First-principles data

| crystal | system | theory | mean distance from Mg in the second atomic layer to its bonded host neighbours [Å] | ⟨d(Mg–host)⟩, layer 4 [Å] | average bond length between a Mg atom in the sixth atomic layer and its host neighbors [Å] |
|---|---|---|---|---|---|
| clean GaAs(111)B-(2×2) surface | neutral Mg atom on Ga's site, slab model with a 1.66 nm² lateral cell | r2SCAN+rVV10 | 2.57 | 2.55 | 2.53 |